Calculated properties

monoclinic Ba3Sb2P4 (No. 15) by r2SCAN => electron effective mass m* 0.48 mₑ
Ta4V3 (P6/mmm) by PET-MAD-S 1.6 (machine-learned potential) => C44 87.83 GPa, Voigt-Reuss-Hill Poisson ratio ν_VRH 0.287, longitudinal wave speed cL in a polycrystal 4.637 km s⁻¹, vt (polycrystal) 2.534 km s⁻¹, Debye temperature from elastic constants 331.9 K
Co6In5Al (Cmmm) by PBEsol => enthalpy of formation 0.0 eV atom⁻¹
WSi8 (I4/mmm) by PBEsol (remark: without LO-TO splitting) => highest optical phonon frequency at Γ 347 1/cm
TbMnSb2 (P4/nmm), +1.2% biaxial strain in the (001) plane by HSE06 => magnetic moment per atom 1.6 μ_B/atom
HfZrIr2Co2In2 (P-4m2) by LDA => orbital moment m_orb of the most strongly magnetic element 0.026 Bohr magnetons, Voigt-Reuss-Hill Poisson ratio ν_VRH 0.370, longitudinal wave speed cL in a polycrystal 4.573 km s⁻¹, vt (polycrystal) 2.078 km s⁻¹, Debye temperature from elastic constants 279.6 K
tetragonal CoPt6Sn (No. 123), -1% biaxial strain in the (001) plane by r2SCAN => atomic volume 15 Å³ per atom
monoclinic Ni3Ag6In2 (No. 12) by HSE12s+SOC => atomic volume 16 Å³ per atom
orthorhombic YLu2Sc3Pd6 (No. 71), +1% uniaxial strain along [001], other dimensions held by PBEsol => electronic density of states near the Fermi level (within about 0.4 eV) 0.664 states/eV per atom, elastic strain energy 0.962 meV atom⁻¹, stress along the uniaxial loading direction (positive for tension) 1.621 GPa
Ca2Cu3As (R-3m) by LDA (remark: doubtful: it includes the strain energy of another functional's geometry) => enthalpy of formation -0.3 eV atom⁻¹
tetragonal Pb4Fe3O8I (No. 123), at 3 GPa by HSE06 => largest local spin magnetic moment μ_spin 4.281 Bohr magnetons
SrNiCu4 (P-6m2) by PET-OMat-S (machine-learned potential) => atomic volume 16 Å³ per atom
tetragonal Pd4Ag2ZnCd (No. 123) by r2SCAN => electronic density of states near the Fermi level (within about 0.2 eV) 0.239 states/eV per atom, isotropic shear modulus μ (Hill approximation) 34.13 GPa, VRH Young's modulus 94.56 GPa, C11 191.4 GPa, C12 85.79 GPa, C13 134.2 GPa
Ni7AlGe2 (I4/mmm), +1.5% biaxial strain in the (001) plane, other dimensions held by MS0 => calculated E_gap 0.0 eV
monoclinic Ga2Ge2Te7 (No. 12), on the lattice of Sc2Ge2Te7 by r²SCAN-L => electronic density of states near the Fermi level (within about 0.4 eV) 0.566 states/eV per atom
tetragonal Pd6AuCu (No. 123), +1.2% uniaxial strain along [001] by PBEsol (remark: doubtful) => electronic density of states near the Fermi level (within about 0.2 eV) 1.033 states/eV per atom
monoclinic ZrTiS4 (No. 10), -1.5% biaxial strain in the (100) plane by r²SCAN+D3(BJ) => atomic volume 20 Å³ per atom
monoclinic Cd4Cu2S5O (No. 12), at 2.5 GPa by MACE-MPA-0 (machine-learned potential) => atomic volume 18 Å³ per atom
monoclinic Fe2Mn (No. 12) by MEAM (force field) => atomic volume 12 Å³ per atom
cubic Cu2MnGa (No. 225) by r²SCAN+SOC => calculated E_gap 0.0 eV
tetragonal WPt6Sn (No. 123) by MACE-MPA-0 (machine-learned potential) => minimum optical phonon frequency ω_min at the Γ point (imaginary modes negative) 52.33 1/cm
tetragonal Rh8Ni (No. 139) by GFN1-xTB (tight binding) (remark: without LO-TO splitting) => highest optical phonon frequency at Γ 173 1/cm
Nb2C (P-3m1), +2.4% shear strain between [1-100] and [11-20] by r2SCAN => mean NN distance 2.181 Å, minimum first-shell distance around Nb 2.181 Å, longest Nb bond length in the first coordination shell 2.214 Å
LaWO4 (C2/c), +2% biaxial strain in the (010) plane by SevenNet-0 (machine-learned potential) => atomic volume 14 Å³ per atom
monoclinic LiAs3O8 (No. 12), +3% biaxial strain in the (001) plane by PBEsol => average in-plane stress (tensile positive) 6.175 GPa
Ir3Co4 (R3m), -2% uniaxial strain along [1-100] by PBEsol => electronic density of states near the Fermi level (within about 0.2 eV) 1.178 states/eV per atom, spin polarization near EF -26.90 %, largest local spin magnetic moment μ_spin 1.761 Bohr magnetons, elastic strain energy 7.757 meV atom⁻¹, stress along the uniaxial loading direction (positive for tension) -10.12 GPa
orthorhombic BaRu2Ga5 (No. 71), -0.5% biaxial strain in the (001) plane by r2SCAN => electronic density of states near the Fermi level (within about 0.2 eV) 0.518 states/eV per atom
CoFCl (P21/m), spins parallel by HSE06 => largest local spin magnetic moment μ_spin 2.706 Bohr magnetons
tetragonal zirconia (No. 137) by HSEsol => calculated smallest valence-to-conduction band gap at the same k-point 5.753 eV [experimental value: ZrO2 (tetragonal, P42/nmc): smallest direct gap 5.87 eV (film, nanostructure, 5 nm layers in Al2O3 nanolaminate, Al2O3 absorption subtracted, optical transmission and reflection)]
Ge4STe3 (R3m), +1% biaxial strain in the (0001) plane by HSE06 => calculated E_gap 0.4 eV
Zr2C (P-3m1) by MS2 => electronic density of states near the Fermi level (within about 0.2 eV) 0.652 states/eV per atom, mean carrier speed at the Fermi energy 3.017 10⁵ m/s
CeSc2In3 (P4/mmm) by PBEsol => enthalpy of formation -0.5 eV atom⁻¹